Computed values

When Cd5HgSe6 (R3) is calculated with DFT-LDA, the calculated energy gap between occupied and unoccupied states is 0.098 eV.